{"formula": "Ca₂AuNi₂", "sg": "Immm", "xc": "HSE06", "calculated band gap Eg [eV]": 0.0}
{"formula": "Al₃BP₃As", "sg": "Pmm2", "case": "under biaxial strain of +0.75% in the (001) plane", "xc": "PBEsol", "remark": "without LO-TO splitting", "ω_max(Γ) [cm⁻¹]": 635}
{"formula": "Ta₂V₃Al", "sg": "R-3m", "xc": "HSE06", "average volume per atom [Å³ per atom]": 15}
{"formula": "Ga4As3Bi", "sg": "P-43m", "xc": "PBEsol", "remark": "without LO-TO splitting", "ω_max(Γ) [cm⁻¹]": 242}